Task: estimate the r2SCAN+rVV10 result for the reaction Si-H + H2S → Si-SH + H2 of one molecule with one Si-H bond in hydrogenated amorphous SiC with 42 atomic percent hydrogen (simulated as Si₄₀C₄₄H₆₀) (at one 1.49 Å bond picked for a low transition state, with the attacked Si bonded to 1 H and 3 C, and the leaving H to 1 Si, with the molecule beside it, before it reacts) (remark: the glass is a bond-switching model).
Answer: distance from the attacked Si to the leaving H 1.49 Å, distance from the attacked Si to the molecule's S 3.72 Å, distance from the molecule's S to the transferred H 1.34 Å and distance from the leaving H to the transferred H 2.09 Å

Task: estimate the PBEsol ΔSCF on r2SCAN+rVV10 geometries result for a C atom (in C8H13HfO; bonded to 3 H and C) of the adsorbed product of the step O-H* + Hf(MeCp)2Me(OMe) → O-Hf(MeCp)Me(OMe)* + MeCpH on hydroxylated α-cristobalite SiO₂(101) (single silanols, 4.9 OH/nm²) (adsorbate coverage of 0.61 per nm²) (remark: not checked against measurements; the product may have lower forms).
Answer: core-level C 1s binding-energy shift (relative to C bonded to 3 H and C in gaseous Hf(MeCp)2Me(OMe)) 0.31 eV

Q: What does ωB97M-V with measured sublimation enthalpies give for the reaction Ni(EtCp)2(g) + 14 NH3(g) → Ni(s) + 14 HCN(g) + 23 H2(g) (remark: this method missed its lab check)?
A: The reaction enthalpy at 298 K is 25.42 eV.

Task: estimate the r2SCAN molecular dynamics result for the recoil ejection of GaF from the surface of rearranged form of amorphous InGaZnO4 with OH, then modified (added HF: 0.9 per nm²) (kick along the outward normal to the group GaF as a whole, which has 4 Ga-O bonds to the surface and whose Ga lies 1.70 Å below the highest atom, 1.16 nm² cell at 0 K) (remark: not checked against measurements; a learned potential made the glass).
Answer: outward kinetic energy left to the GaFO(OH) once it has escaped (estimated after a recoil of 13.96 eV) 1.28 eV and outward kinetic energy left to the GaFO(OH) once it has escaped (estimated after a recoil of 15.48 eV) 2.89 eV